Formula	Space group	Method	Magnetization M [μB per atom]
Mo2N	I41/amd	MS2	0.00